Co3Ag3Sn2 [Pmm2], -1% biaxial strain in the (100) plane by PBE -> density of electronic states g(E) within roughly 0.2 eV on either side of the Fermi level 1.051 states/eV per atom, spin polarization near E<sub>F</sub> -63.55 %, energy difference ΔE with respect to the unstrained lattice 1.152 meV/atom, average in-plane stress (tensile positive) -1.021 GPa
epsilon-TiH2 [I4/mmm], -1.6% biaxial strain in the (001) plane by vdW-DF2 (remark: without LO-TO splitting) -> highest phonon wavenumber at q = 0 (without LO–TO splitting) 1284 cm⁻¹
NiAgCu [#107], under 3 GPa by PBEsol -> density ρ 10.17 g/cm³, mean nearest-neighbour (NN) spacing 2.491 Å, mean Ni-site bond distance (CN = 12) 2.584 Å
B20 RuSi by MACE-MPA-0 (machine-learned potential) -> volume 13.2 Å3/atom